[r2SCAN+U+rVV10] Cl₆CsFe₂Li [P1]: CBM effective mass = 50.00 mₑ